Simulation summary

Crystal & Space group & System & Theory & Remark & Result \\
\hline
hexagonal Ru & P6$_3$/mmc, No. 194 & substitutional Ar & DFT (r2SCAN) & - & relaxation volume in a 216-site supercell 7.3 Å³; shortest defect–Ru distance 2.73 Å; Q$_{Bader}$(Ar), defect atom -0.14 e \\
TiSi & Pnma & C migration by the interstitial mechanism, in the fastest direction, along [010], under 1 bar each of CH4 and H2, as if the solution stayed dilute and no compound formed & r2SCAN+rVV10 + harmonic transition-state theory on rescaled r2SCAN geometries and vibrations & not checked against measurements; reaching this path from the most stable site may cost more & log₁₀[Φ/(atoms m⁻¹ s⁻¹)] at 100 °C -26.6; log₁₀[Φ/(atoms m⁻¹ s⁻¹)] at 400 °C -2.6; log₁₀[Φ/(atoms m⁻¹ s⁻¹)] at 800 °C 8.9 \\
amorphous indium-zinc oxide (1:1 In:Zn) & - & O atom (bonded to 1 In and 3 Zn; to 2 In and 2 Zn without the defect; 3.06 Å from the defect) at an O vacancy (charge +2; the missing O was bonded to 1 In and 3 Zn; nearest metals Zn at 2.3 Å, Zn at 2.3 Å, Zn at 2.5 Å, In at 2.5 Å and Zn at 3.0 Å) & HSE06 on r2SCAN geometries & such values missed their lab check; a learned potential made the glass & electric quadrupole coupling constant C_Q of the O-17 nucleus 2.15 MHz \\
gaseous MnMe(CO)4⁺ & - & quartet, cation of: tetracarbonyl(methyl)manganese & ωB97X-D3(BJ) & a ground state's spin is unsure & Mn partial atomic charge (Hirshfeld) 0.21 e; sum of Hirshfeld atomic charges over the CH3 ligand -0.06 e; lowest CO ligand charge (Hirshfeld) 0.18 e; highest net charge on an individual carbonyl ligand from Hirshfeld population analysis 0.24 e; Hirshfeld ρ$_s$(Mn) 2.96; Hirshfeld spin population on CH₃ -0.09 \\